{"formula": "MoPt3", "sg": "P4/mmm", "xc": "r2SCAN meta-GGA", "Bader partial charge averaged over Mo sites [e]": 0.98, "Bader partial charge averaged over Pt sites [e]": -0.33}
{"formula": "Sc5Rh4Ag", "sg": "P4/mmm", "xc": "r2SCAN meta-GGA", "Bader partial charge averaged over Sc sites [e]": 1.57, "Bader partial charge averaged over Rh sites [e]": -1.66, "Bader partial charge averaged over Ag sites [e]": -1.20}